Simulation summary

compound  space group  case  functional  lowest optical phonon at the zone centre (negative if imaginary) [cm⁻¹]
tetragonal MgCd₄O₅  I-4  -  MACE-MPA-0 (machine-learned potential)  80.17
Ti3Co5  Im-3m  -  SevenNet-l3i5 (machine-learned potential)  -69.28
trigonal In₄Se₃S  P3m1  -  PET-OMat-S+D3(BJ) (machine-learned potential)  17.16
trigonal AgInPCl  P3m1  under biaxial strain of +4.5% in the (10-10) plane, other dimensions fixed  revPBE  23.08
hexagonal Pd₆GeSi₂  P-6  -  PET-MAD-S 1.6 (machine-learned potential)  58.34
hexagonal VNbC₂  P-6  -  PET-OMat-S (machine-learned potential)  155.2
orthorhombic In₂AlAs₂Sb  Imm2  -  CHGNet 0.3.0 (machine-learned potential)  14.55
tetragonal MgScS₂I  I-4m2  lattice fixed to that of MgScSe₂I  DFT-LDA  11.47